Computed values

Within AM05, tetragonal HfZrTi2Pd4Cu4Al4 (I-42m, No. 121) is found to have an average volume per atom of 14.7 A^3/atom. tetragonal Cd5SSe4 (I-4m2, No. 119) was studied in r2SCAN+rVV10, where its average volume per atom equals 27.7 A^3/atom. tetragonal Cs2AgCuBr6 (I4/mmm, No. 139) was studied in DFT (r2SCAN), where its average volume per atom equals 32.0 A^3/atom. Within DFT (PBEsol), cubic Mn4FeRh7Si4 (P-43m, No. 215) is found to have an average volume per atom of 12.6 A^3/atom. Within DFT (r2SCAN), orthorhombic Ba4Pd8As4BiSb3 (Amm2, No. 38) is found to have an average volume per atom of 23.3 A^3/atom. Within PET-MAD-S 1.6 (machine-learned potential), orthorhombic Ag2HgGeS2Se2 (Fmm2, No. 42) is found to have an average volume per atom of 24.9 A^3/atom. Within DFT (PBEsol), triclinic WCo (P-1, No. 2) is found to have an average volume per atom of 12.7 A^3/atom. rhombohedral La2PTe (R3m, No. 160) was studied in DFT (r2SCAN), where its average volume per atom equals 31.1 A^3/atom. tetragonal Au2Cu (I4/mmm, No. 139) was studied in DFT (r2SCAN), where its average volume per atom equals 15.6 A^3/atom. NbSn2Se6 (C2/m) was studied in rVV10, where its average volume per atom equals 26.2 A^3/atom. Within AM05, tetragonal Zn4P2BrCl (I-4, No. 82) is found to have an average volume per atom of 22.8 A^3/atom. Sc4CSe2S (I-4m2) was studied in PET-OMat-S (machine-learned potential), where its average volume per atom equals 18.2 A^3/atom.